1. Ti2ZnGe (P4/mmm): LDA DOS near E_F (about ±0.2 eV) 0.691 states/eV per atom, mean magnitude of the group velocity on the Fermi surface 3.730 10⁵ m/s
2. NiLa3O (Pm-3m, no. 221): HSE06 DOS near E_F (about ±0.2 eV) 0.908 states/eV per atom